Simulation summary

neptunium diarsenide [#129], (100)-oriented surface, 3.9 Å film | PBEsol | WF: 4.51 eV
Cu2PS4 [I-42m], Se substituting for P, 1 in 8 | r2SCAN | lattice parameter a: 5.432 angstrom | unit-cell parameter c: 9.232 angstrom | mean dopant–neighbour distance over the 4 closest atoms: 2.243 angstrom | ΔV<sub>atom</sub>/V<sub>atom</sub>: 0.227 %
GaIr<sub>4</sub>MgZn<sub>2</sub> [#123], neutral vacant zinc site (site 2 of 2), 32-atom cell | r2SCAN+SOC | average DOS within approximately ±0.4 eV of the Fermi level: 0.676 states/eV per atom
Al<sub>16</sub>NbNi<sub>2</sub>Ta<sub>4</sub>Ti [#42] | PBEsol | average DOS within approximately ±0.4 eV of the Fermi level: 0.492 states/eV per atom | excess enthalpy over a mechanical mixture of Fmmm TiTa<sub>2</sub>NiAl<sub>8</sub> and Fmmm NbTa<sub>2</sub>NiAl<sub>8</sub>: 0.821 meV/atom